Calculated properties

When a surface Zn atom (bonded to 3 O, and to C of the adsorbate; 1.6 Å below the adsorbate-free surface's top heavy atom) beside intact adsorbed InEt3 on bare amorphous InGaZnO4 (coverage 0.86 per nm²) is calculated with HSE06 ΔSCF on r²SCAN+rVV10 geometries (remark: its lab check passed, but had no case like this; one small patch, and a learned potential made the glass; its calibration, in a metal, may not carry over; at best metastable, as a reacted form is lower), the Zn 2p3/2 core ionization energy (relative to the vacuum level of the surface with no adsorbate, calibrated using one experimental peak) is 1027.44 eV.

We ran r²SCAN ΔSCF on r²SCAN+rVV10 geometries on a surface Zn atom (bonded to 3 O, and to N of the adsorbate; 1.6 Å below the adsorbate-free surface's top heavy atom) beside intact adsorbed aniline on hydroxylated wurtzite ZnO(0001) surface with 5.6 OH per nm² in bridge sites (adsorbed at a surface density of 0.92 × 10¹⁴ per cm²) (remark: the slab has an unscreened polarization field; the slab's own field lowers the top's lines by roughly 0.2 eV against the substrate's; its calibration, in a metal, may not carry over; a bond of the surface opens) and found that its Zn 2p3/2 core ionization energy (relative to the vacuum level of the surface with no adsorbate, calibrated using one experimental peak) is 1024.26 eV.